crystal  case  theory  remark  result
NbRh on AlN(0001)  -  r2SCAN with HSE06 band edges  this method failed its lab check  electron barrier 2.87 eV; hole barrier 2.73 eV
Im-3m W(100) grown on I-4m2 KGa3(112)  -  r2SCAN+rVV10  -  shortest distance across 2.58 Å; interface dipole 0.82 eV
film of Si0.8B0.2O1.9 on 4H-SiC  -  r2SCAN with hybrid band edges  a learned potential made the glass; this method failed a lab check: barrier for electrons  electron barrier 3.408 eV
Fm-3m Pd(111) on P-3m1 HfS2(0001)  -  r2SCAN+rVV10  -  shortest distance across 2.25 Å; interface dipole -0.04 eV
NbIr3 deposited on AlGaN2(10-10)  -  r2SCAN with HSE06 band edges  this method failed its lab check  electron barrier 1.83 eV; hole barrier 2.36 eV
P6/mmm LaCu2(0001) contact to I4/mmm SrO2(001)  -  r2SCAN+rVV10 with HSE06 band edges  this method failed a lab check: a barrier's change between two metals on one substrate  electron barrier 1.32 eV; hole barrier 3.39 eV
P213 CoSi(111) on P63/mmc MoTe2(0001)  -  r2SCAN+rVV10  -  shortest distance across 2.44 Å; interface dipole 0.63 eV
ZrO2 with a Mo3Pb overlayer  -  r2SCAN with HSE06 band edges  a learned potential made the glass; doubtful  hole barrier 3.687 eV
In0.4375Al0.5625As0.875P0.125/MgS0.5625Se0.125Te0.3125 heterojunction, coherently strained to (110)-oriented InP  -  HSE06 + SOC  -  hole barrier from the first layer into the second 0.964 eV; computed first layer's gap 1.541 eV; computed second layer's gap 2.881 eV
P4/mmm FePt(001) grown on C2/m As2Te3(201)  -  r2SCAN+rVV10  this method failed a lab check: work of separation  work of separation 2.53 J/m²
C_Si substitutional impurity at the NiSi2(001)∥Si(001) interface  1.69×10¹⁴ cm⁻²  DFT (r2SCAN)  another sort of site lies lower; an idealized interface; this method failed its lab check  energy relative to the main interface site (in place of Si, in the interior of Si) 0.02 eV; energy relative to the main interface site (in place of Si, in the seventh atomic layer of Si) -0.03 eV; energy relative to the main interface site (in place of Si, in the third atomic layer of Si) 0.00 eV; energy relative to the main interface site (in place of Si, in the second atomic layer of Si) 0.36 eV; energy relative to the main interface site (in place of Si, in the first atomic layer of Si) 0.64 eV; energy relative to the main interface site (in place of Ni, in the interior of NiSi2) 1.93 eV
Fm-3m SrF2(110) grown on P2_12_12_1 As2O5(100)  -  r2SCAN+rVV10 with HSE06 band edges  -  valence offset (film less substrate) -0.38 eV; conduction offset (film less substrate) 4.90 eV